DFT results

Task: estimate the r2SCAN result for β-Sb2O3.
Answer: mean mass of the heavier carrier 1.26 mₑ and ratio of the heavier carrier's mean mass to the lighter one's 2.18

Task: estimate the r2SCAN+rVV10 result for BaSnS2 [P21/c].
Answer: mean mass of the heavier carrier 0.92 mₑ

Q: What does r2SCAN+rVV10 give for tetragonal InTlSe2?
A: The mean mass of the heavier carrier is 0.48 mₑ.

Q: What does r2SCAN+rVV10 give for RbICl2 [P2_1/c]?
A: The mean mass of the heavier carrier is 2.38 mₑ and the ratio of the heavier carrier's mean mass to the lighter one's is 1.35.

Task: estimate the r2SCAN result for Ca3SbN [P6_3/mmc].
Answer: mean mass of the heavier carrier 0.54 mₑ

Task: estimate the r2SCAN result for anti-Ruddlesden-Popper Sr4Sb2O.
Answer: mean mass of the heavier carrier 0.50 mₑ

Q: What does r2SCAN give for CdSiP2 chalcopyrite?
A: The mean mass of the heavier carrier is 0.45 mₑ.

Q: What does r2SCAN give for KTlSe [Pnma]?
A: The mean mass of the heavier carrier is 0.63 mₑ.